First-principles data

Task: estimate the r2SCAN ΔSCF on r2SCAN+rVV10 geometries result for a surface Mo atom (bonded to O, H and 10 Mo, and to O of the adsorbate; 1.2 Å below the adsorbate-free surface's top heavy atom) beside the adsorbed product of the step H2O → OH* + H* (H2O dissociates at a bond to H) on Mo(110) surface with a 1/2 ML (2×1) oxygen overlayer in threefold sites (coverage 0.89 per nm²) (remark: the product may have lower forms).
Answer: binding energy Eb of the molybdenum 3d5/2 level with respect to the Fermi energy after calibration to one experimental line 228.29 eV, Mo 3d5/2 BE shift from the substrate signal 0.39 eV, Mo 3d5/2 CLS in the initial-state approximation, relative to the substrate peak 0.52 eV and screening component of the substrate-referenced molybdenum 3d5/2 binding-energy shift -0.13 eV

Task: estimate the r2SCAN-D4/SMD//B3LYP-D4 result for the aqueous cleavage of the B-O bond of B(OH)2-OPO(OH)2 (a cluster model of borophosphosilicate glass) by water (helped by H3PO4) (3 further explicit waters, etchant at 1 mol/L, associative path) (remark: this method missed its lab check).
Answer: Gibbs free energy of the reactant complex relative to the separated reactants at 25 °C -18.2 kJ mol⁻¹, ΔG of TS1 for B-O bond formation at 25 °C with respect to the separate reactants 10.3 kJ mol⁻¹, G_rel of the 1st intermediate (adduct, T = 25 °C, referenced to separated reactants) -22.8 kJ mol⁻¹, relative Gibbs energy of the adduct INT2 (25 °C, separated reactants as zero) -17.3 kJ mol⁻¹, Gibbs free energy of TS3 (B-O bond cleavage) relative to the separated reactants at 25 °C 5.6 kJ mol⁻¹ and product-complex free energy at 25 °C, referenced to the free reactants -34.5 kJ mol⁻¹

Task: estimate the r2SCAN+rVV10//rev-vdW-DF2 result for the elementary step CH₃CH₂CH₂* + * → CH₃CHCH₂* + H* on Rh(111) (remark: not checked against measurements; the slab's lower magnetic state isn't used).
Answer: ΔE_rxn (species adsorbed separately) -0.51 eV

Task: estimate the B3LYP-D4/C-PCM result for the first transition state in the aqueous cleavage of the Si-Ge bond of Si(OSiH3)(GeH3)2-GeH3 (a cluster model of SiGe under its native oxide) by OH⁻ (3 further explicit waters, etchant at 1 mol/L, associative path; at this point: Si-O forms and H transfer).
Answer: d(Si–Ge) for the bond to the leaving group 2.385 Å, imaginary frequency magnitude 770 cm-1, r(Si–O, forming) 2.714 Å and angle between the forming bond and the leaving-group bond 74 deg

Q: What does PBE0-D3(BJ)//ωB97X-D3(BJ) give for the gas-phase dissociative ionization e⁻ + MeCN → CMe + N⁺ + 2 e⁻ (parent molecule: acetonitrile)?
A: The thermochemical onset at 0 K is 23.87 eV.

Q: What does rev-vdW-DF2//r2SCAN+rVV10 give for the reaction Hf(OtBu)4 → Hf(OtBu)3* + OtBu* (Hf(OtBu)4 = tetrakis(tert-butoxo)hafnium) at a full inhibitor layer of 3-hexyne (bound by hexyne → C6H9* + ½ H2; 3.4 per nm²), less one molecule per cell, on bare (110) face of tungsten (1.48 nm² cell) (remark: not checked against measurements)?
A: The energy of the transition state with respect to the separated reactants is 1.96 eV, the TS energy on the inhibited surface relative to that on the uninhibited surface, each at its best site is 4.20 eV and the adsorbed-product state energy with respect to the isolated reactants is 0.97 eV.

Task: estimate the r2SCAN-D4//ωB97X-D3(BJ) result for the gas-phase ion-pair formation e⁻ + Fe(CO)3(SMe2) → Fe(CO)2(SMe2)⁻ + CO⁺ + e⁻ (remark: not checked against measurements; a ground state's spin is unsure).
Answer: thermochemical onset at 0 K 14.53 eV

Q: What does r2SCAN+rVV10 with HSE06 band edges give for interstitial H in γ-InSe [R3m] (remark: a lower state may be missing; unreliable, as a larger cell changes the relaxation energy greatly)?
A: The relaxation energy for electron capture in charge state 0 is 0.13 eV.

Q: What does r2SCAN+rVV10 give for antipolar orthorhombic Hf₀.₅Zr₀.₅O₂ (Pbca) with 12.5% of the cations replaced by La and 6.25% of the anions by F (stress-free, one quasi-random Hf14Zr14La4O60F4 cell)?
A: The mean net Bader charge of La is 2.17 e, the mean net Bader charge of Hf is 2.73 e, the mean net Bader charge of Zr is 2.69 e, the mean net Bader charge of O is -1.35 e and the mean net Bader charge of F is -0.81 e.

Q: What does RPBE//r2SCAN+rVV10 give for a neutral Be atom on Ga's site in GaN(0001) surface with hydrogen adatoms (H on three top atoms in four, 1.05 nm² cell) (remark: r2SCAN+rVV10 missed its lab check; the polar slab has an unscreened field)?
A: The segregation energy from the fifth atomic layer to the top atomic layer (a covered site) (negative if favourable) is 0.30 eV, the segregation energy from the fifth atomic layer to the top atomic layer (a threefold site) (negative if favourable) is -0.59 eV and the segregation energy E_seg in the third atomic layer relative to the fifth (negative if favourable) is -0.05 eV.

Task: estimate the rev-vdW-DF2 result for atomic fluorine occupying a subsurface interstice of nickel/silicon-terminated NiSi(111) (axes b < a < c, the most weakly bound atom of an adsorbed layer of 5.2 F atoms/nm² (4 per cell), with the others left on the surface, most stable site up to 2.15 Å deep) (remark: metastable, as a structure with another adatom moved lies lower).
Answer: F z-coordinate relative to the top atoms of the clean slab (positive towards vacuum) -2.46 Å, F–Si NN distance 1.72 Å, F–Ni NN distance 2.12 Å, nearest-neighbor F–F distance between this atom and the rest of the layer 4.48 Å and AIM atomic charge q_F -0.90 e

Q: What does ωB97X-D3(BJ) give for the gas-phase reaction HfCl4 + cyclo[CH2SiH2CH2SiH2] → Hf(CH2SiH2CH2SiH2Cl)Cl3 (second reactant: a molecular model of a carbosilane ring of two Si; surface modeled: a low-k organosilicate)?
A: The r(Hf–Cl) of the reacting bond in the first reactant is 2.31 Å, the Hf–Cl Mayer bond order in the first reactant (reacting bond) is 1.17, the Hirshfeld partial charge on the Hf atom of the first reactant is 0.66 e, the internuclear distance of the reacting Si–C bond in the second reactant is 1.89 Å, the Si-C Mayer BO (reacting bond, reactant 2) is 1.03 and the Hirshfeld charge q(Si) at the reaction centre of the second reactant is 0.34 e.